Calculated properties

[HSEsol] Mg2GdLi in No. 139, using the Mg2GdAg cell parameters: computed bandgap energy = 0.00 eV
[CAM-B3LYP] Cs2CuBrCl6 in No. 139: computed bandgap energy = 4.17 eV
[LDA (VWN)] HfTa in No. 221, -0.75% equibiaxial strain in (001): computed bandgap energy = 0.00 eV
[HSE06] FeB in No. 187, [1-100] axis strained uniaxially by -0.75%: computed bandgap energy = 0.00 eV; vs lab value: unstrained FeB (Pnma): band gap 0 eV (a metal, no gap)